First-principles data

Formula, Case, Functional, Remark, Result
non-crystalline In-Ga oxide of metal composition In:Ga = 3:1, "In atom (bonded to 6 O; 3.80 Å from the defect) at an O vacancy with one H 2.3 Å away (charge -1; as H on metal; the missing O was bonded to 3 In; the metals nearest to the vacant site are In at 1.3 Å, In at 2.0 Å, In at 2.5 Å, In at 3.7 Å and In at 3.8 Å)", r²SCAN, "such values missed their lab check, which had only other elements; a learned potential made the glass; the structure isn't a minimum in HSE06; it may ionize in a larger cell; metals trap two of the electrons, and in HSE06 such forms are almost never as stable as charge +1", quadrupole coupling constant C_Q of ¹¹⁵In 160 MHz; electric field gradient asymmetry parameter 0.77
clean (-111) face of HfO2 in the monoclinic phase, "C atom (in C9H21O3Ti; bonded to H, O and 2 C; one of 3 alike) of the adsorbed product of the step Ti(OiPr)4 → Ti(OiPr)3* + OiPr*, coverage 0.76 per nm²", PBEsol ΔSCF on r²SCAN+rVV10 geometries, "its lab check passed, but had no case like this; the product may have lower forms", binding energy Eb of the carbon 1s level with respect to the vacuum level of the surface without adsorbates (calibrated to one measured line) 291.77 eV
SiO2, "recoiling Si atom, α-quartz structure, bonded to 4 O, 180-atom cell at 0 K, kicked about 3° off [0001], 42° from pointing at a bonded neighbour, on a line that passes 0.9 Å from the O atom 4.3 Å ahead, one trajectory after a recoil of 46.9 eV", r²SCAN molecular dynamics, -, PKA displacement magnitude Δr(t = 3.77 fs) 0.65 angstrom; PKA displacement magnitude Δr(t = 5.08 fs) 0.85 angstrom; PKA displacement magnitude Δr(t = 7.19 fs) 1.16 angstrom; PKA displacement magnitude Δr(t = 11.07 fs) 1.69 angstrom; PKA displacement magnitude Δr(t = 16.87 fs) 2.44 angstrom; PKA displacement magnitude Δr(t = 24.18 fs) 3.29 angstrom
hydroxylated cubic bixbyite In2O3(111) (3.4 bridging OH/nm²), "surface In atom (bonded to 5 O; 1.5 Å below the adsorbate-free surface's top heavy atom) beside the adsorbed product of the step O-H* + InMe3 → O-InMe2* + CH4, coverage 0.56 per nm²", r²SCAN ΔSCF on r²SCAN+rVV10 geometries, "its lab check passed, but had no case like this; its calibration, in a metal, may not carry over; the product may have lower forms", binding energy Eb of the indium 3d5/2 level with respect to the vacuum level of the surface without adsorbates (calibrated to one measured line) 448.74 eV
amorphous Ga-Zn oxide (Ga:Zn = 1:2), "O atom (bonded to 1 Ga and 3 Zn; 2.93 Å from the defect) at an O vacancy holding one H (charge +1; as H on metal; the missing O was bonded to 1 Ga and 3 Zn; nearest metals Zn at 1.8 Å, Zn at 1.9 Å, Zn at 2.8 Å, Ga at 3.0 Å and Zn at 3.2 Å)", HSE06 on r²SCAN geometries, such values missed their lab check; a learned potential made the glass; includes a lasting rearrangement of the glass, ¹⁷O QCC (C_Q) 4.64 MHz
"SiCl(CH3)3 + SiHCl → CH3Si(CH3)2SiHCl2 (insertion, gas phase)", -, r²SCAN-D4//ωB97X-D3(BJ), the same calculation in ωB97M-V missed its lab check on activation energies, "Δ‡H at 298 K (singlet PES, referenced to separated reactants) -6.2 kJ mol⁻¹"
the gas-phase protolysis TiCp(OH)2Cl + H2O → TiCp(OH)3 + HCl, -, ωB97X-D3(BJ), -, change in entropy from reactants to products at 298 K and 1 bar -4.4 J/(mol K); vibrational zero-point term in ΔrH -8.2 kJ mol⁻¹
AlN(10-10) with each surface Al terminated by one F and each surface N by one H, "etch step *Al + *NH2 + HCl(g) → *Al-Cl + NH3(g) (HCl turning NH2 into NH3; once the site has reacted with 1 HCl), 0.93 nm² cell", r²SCAN+rVV10, not checked against measurements, reactant adsorption energy (negative if bound) -0.40 eV
single Sb adatom on the Rh(110) surface, -, transition-state theory on r²SCAN+rVV10 with PBEsol's prefactor, "this method missed its lab check on barriers; the slab's magnetism may be an artefact; the prefactor is assumed, and may be tenfold off", adatom-surface atom exchange rate per path at 25 °C 1.2e-06 s⁻¹; adatom-surface atom exchange rate per path at 100 °C 0.0052 s⁻¹; adatom-surface atom exchange rate per path at 250 °C 74 s⁻¹; adatom-surface atom exchange rate per path at 400 °C 15000 s⁻¹
non-crystalline In-Zn oxide of metal composition In:Zn = 1:2, "O atom (bonded to 1 In and 3 Zn; 3.81 Å from the defect) at interstitial H (charge -1; as a hydroxyl; nearest metals Zn at 2.5 Å, In at 2.8 Å, Zn at 2.9 Å, Zn at 3.1 Å and In at 3.1 Å)", r²SCAN, "not checked against measurements; a learned potential made the glass; it may ionize in a larger cell; metals trap two of the electrons, and in HSE06 such forms are almost never as stable as charge +1; without the cell's charged background, about 0.2 eV higher per unit of positive charge; with the core hole its sign may differ", "ΔEB(O 1s, initial state) with respect to the pristine-film O average -0.39 eV; change in the atom's initial-state O 1s binding energy on introducing the defect 0.05 eV"
parallel bilayer of CdI2-type ZnCl2 on GaS in AbbA BcA stacking, "sites lettered from the bottom, anions in capitals, strained to a common lattice", rev-vdW-DF2, not checked against measurements, "valence band edge referenced to the upper vacuum level -6.367 eV; EC − E_vac,top -3.893 eV"
amorphous phase of In-Ga-Zn-O with 1:3:2 cation stoichiometry, "Ga atom (bonded to 4 O; 3.58 Å from the defect) at interstitial H (charge -1; as a hydroxyl; nearest metals Zn at 2.7 Å, Ga at 2.7 Å, Ga at 2.9 Å, In at 2.9 Å and Ga at 3.2 Å)", HSE06 on r²SCAN geometries, "such values missed their lab check; a learned potential made the glass; metals trap two of the electrons, and in HSE06 such forms are almost never as stable as charge +1", nuclear quadrupole coupling constant C_Q of ⁷¹Ga 24.4 MHz